Simulation summary

Formula & Symmetry & Case & Functional & Remark & Result \\
\hline
cubic InAs (indium(III) arsenide) & F$\bar{4}$3m & [210] tensile deformation with full transverse and shear relaxation & DFT-PBEsol & - & Cauchy stress at 15% tensile strain 7.81 GPa; Cauchy stress at 17.5% tensile strain 8.54 GPa; Cauchy stress at 20% tensile strain 8.82 GPa; Cauchy stress at 21.2% tensile strain 8.80 GPa; Cauchy stress at 22.5% tensile strain 8.42 GPa \\
cubic V (vanadium) & Im$\bar{3}$m & [100] tensile deformation with full transverse and shear relaxation & DFT-PBEsol & past the first instability in r2SCAN & Cauchy stress at 7.5% tensile strain 12.2 GPa; Cauchy stress at 10% tensile strain 15.1 GPa; Cauchy stress at 12.5% tensile strain 17.6 GPa; Cauchy stress at 15% tensile strain 19.3 GPa; Cauchy stress at 17.5% tensile strain 19.8 GPa; Cauchy stress at 20% tensile strain 19.1 GPa \\
CuI & F-43m & in tension along [110], other stresses relaxed & RPBE & past the first instability in r2SCAN & Cauchy stress at 17.5% tensile strain 3.32 GPa; Cauchy stress at 20% tensile strain 3.16 GPa \\
cubic SiC (silicon carbide) & F$\bar{4}$3m & relaxed [100] tensile loading at a fixed hydrostatic pressure of −2 GPa, stress and strain measured from equilibrium at that pressure & DFT (r2SCAN) & - & Cauchy stress at 15% tensile strain 55.5 GPa; Cauchy stress at 17.5% tensile strain 63.9 GPa; Cauchy stress at 20% tensile strain 71.5 GPa; Cauchy stress at 22.5% tensile strain 78.2 GPa; Cauchy stress at 25% tensile strain 84.0 GPa; Cauchy stress at 27.5% tensile strain 88.6 GPa \\
hexagonal NbSi$_2$ (niobium disilicide) & P6$_2$22 & C40-type, [10$\bar{1}$0] tensile loading, transverse and shear stresses relaxed & DFT (r2SCAN) & - & Cauchy stress at 15% tensile strain 25.9 GPa; Cauchy stress at 17.5% tensile strain 25.5 GPa; Cauchy stress at 20% tensile strain 18.9 GPa \\
InP (indium(III) phosphide) & F$\bar{4}$3m & ordered substitutional alloy with N occupying 1/8 of the P sites, F$\bar{4}$3m In$_8$P$_7$N cell, zero net charge, [111] tensile loading, transverse and shear stresses relaxed & DFT (r2SCAN) & - & Cauchy stress at 1% tensile strain 1.14 GPa; Cauchy stress at 2.5% tensile strain 2.87 GPa; Cauchy stress at 5% tensile strain 5.63 GPa; Cauchy stress at 7.5% tensile strain 8.10 GPa; Cauchy stress at 8.8% tensile strain 9.14 GPa; Cauchy stress at 10% tensile strain 10.0 GPa \\
Mo (molybdenum) & Im$\bar{3}$m & ordered substitutional alloy with Re occupying 1/16 of the Mo sites, charge-neutral Mo$_{15}$Re cell with Pm-3m symmetry, uniaxial tensile loading along [100], all other stress components relaxed to zero & RPBE & - & Cauchy stress at 12.5% tensile strain 26.2 GPa; Cauchy stress at 13.8% tensile strain 25.4 GPa; Cauchy stress at 15% tensile strain 23.3 GPa \\
W (tungsten) & Im$\bar{3}$m & ordered substitutional alloy with Cu occupying 1/16 of the W sites, charge-neutral W$_{15}$Cu cell with Pm-3m symmetry, uniaxial tensile loading along [100], all other stress components relaxed to zero & RPBE & - & Cauchy stress at 15% tensile strain 21.3 GPa; Cauchy stress at 17.5% tensile strain 19.1 GPa \\
cubic RuSi (ruthenium monosilicide) & Pm$\bar{3}$m & relaxed [111] tensile loading at a fixed hydrostatic pressure of −2 GPa, stress and strain measured from equilibrium at that pressure & DFT-PBEsol & past the first instability in r2SCAN & Cauchy stress at 37.5% tensile strain 20.7 GPa; Cauchy stress at 40% tensile strain 20.6 GPa; Cauchy stress at 42.5% tensile strain 20.3 GPa \\
Ru (ruthenium metal) & P6$_3$/mmc & ordered substitutional alloy with S occupying 1/16 of the Ru sites, neutral Ru15S cell of symmetry Pm, in tension along [0001], other stresses relaxed & DFT-PBEsol & the cell distorts with no load, and only one orientation of that was followed & Cauchy stress at 1% tensile strain 4.55 GPa; Cauchy stress at 2.5% tensile strain 11.1 GPa; Cauchy stress at 5% tensile strain 20.8 GPa; Cauchy stress at 7.5% tensile strain 28.3 GPa; Cauchy stress at 8.8% tensile strain 30.5 GPa; Cauchy stress at 9.4% tensile strain 31.2 GPa \\